Simulation summary

| Crystal | Symmetry | Case | Theory | Result |
|---|---|---|---|---|
| AgBa3Sr3Zn2 | P31m | - | r²SCAN | lattice constant a 8.940 Å; lattice constant c 5.271 Å |
| CrRh7 | Fm-3m | substitutional Mn impurity at the Cr site (Mn(Cr)), substituted fraction x = 1/4 | r²SCAN | lattice constant a 7.591 Å; mean distance from the doped site to its 12 nearest neighbours 2.702 Å; change in volume per atom 0.060 % |
| BiI6K2Rb | R3 | substitutional Sn impurity at the Bi site (Sn(Bi)), substituted fraction x = 1/4 | HSE | lattice constant a 8.772 Å; lattice constant c 22.90 Å; mean distance from the doped site to its 6 nearest neighbours 3.027 Å; change in volume per atom -0.506 % |
| PtSe10Sn2V2 | Cm | - | r2SCAN+rVV10 | lattice constant a 13.27 Å; lattice constant b 3.674 Å; lattice constant c 14.28 Å; density 6.346 g/cm³; mean distance to the nearest neighbour 2.544 Å; β of the conventional cell 95.75 ° |
| Co4FeNi7 | P-1 | - | r²SCAN | lattice constant a 4.234 Å; lattice constant b 5.003 Å; lattice constant c 6.470 Å; density 9.091 g/cm³; mean distance to the nearest neighbour 2.439 Å; shortest distance between two atoms 2.431 Å |
| Mn4NbP2 | P42/mnm | - | r²SCAN | lattice constant a 6.712 Å; lattice constant c 3.617 Å; density 7.635 g/cm³; mean distance to the nearest neighbour 2.263 Å; shortest distance between two atoms 2.191 Å |
| As2CsInMg | C2/m | - | r²SCAN | lattice constant a 14.16 Å; lattice constant b 4.440 Å; lattice constant c 10.49 Å |
| InN4Sc3 | I4/mmm | - | r²SCAN | lattice constant a 4.548 Å; lattice constant c 9.120 Å |
| CsMg4Bi3 | P4/mmm | Zn substituting for Mg, 1 in 16 | r²SCAN | lattice constant a 4.817 Å; lattice constant c 11.61 Å; mean distance from the doped site to its 9 nearest neighbours 3.237 Å; change in volume per atom -0.801 % |
| M'-type O4TaY | - | substitutional Ir impurity at the Ta site (Ir(Ta)), substituted fraction x = 1/4 | HSE | lattice constant a 5.095 Å; lattice constant b 5.519 Å; lattice constant c 5.296 Å; mean distance from the doped site to its 6 nearest neighbours 1.973 Å; change in volume per atom 0.562 % |
| NiTi3 | Imm2 | substitutional Fe impurity at the Ni site (Fe(Ni)), substituted fraction x = 1/9 | r²SCAN | lattice constant a 2.905 Å; lattice constant b 8.893 Å; lattice constant c 4.762 Å; mean distance from the doped site to its 6 nearest neighbours 2.519 Å; change in volume per atom 0.032 % |
| delafossite CoO2Pd | R-3m | substitutional Hf impurity at the Co site (Hf(Co)), substituted fraction x = 1/7 | r²SCAN | lattice constant a 2.869 Å; lattice constant c 18.02 Å; mean distance from the doped site to its 6 nearest neighbours 2.059 Å; change in volume per atom 4.607 % |
| As2GeTe4 | R-3m | substitutional Ru impurity at the Ge site (Ru(Ge)), substituted fraction x = 1/4 | r2SCAN+rVV10 | lattice constant a 4.079 Å; lattice constant c 39.91 Å; mean distance from the doped site to its 6 nearest neighbours 2.680 Å; change in volume per atom -1.357 % |
| LaRh2Zn3 | P6/mmm | substitutional Pt impurity at the Rh site (Pt(Rh)), substituted fraction x = 1/12 | GGA-PBEsol | lattice constant a 5.362 Å; lattice constant c 4.117 Å; mean distance from the doped site to its 6 nearest neighbours 2.591 Å; change in volume per atom 0.406 % |
| MoPt2-type Pt2W | - | substitutional In impurity at the W site (In(W)), substituted fraction x = 1/9 | r²SCAN | lattice constant a 2.789 Å; lattice constant b 3.950 Å; lattice constant c 8.360 Å; mean distance from the doped site to its 12 nearest neighbours 2.831 Å; change in volume per atom 1.181 % |
| Al5AsSb4 | Imm2 | - | r²SCAN | lattice constant a 4.300 Å; lattice constant b 21.50 Å; lattice constant c 6.066 Å |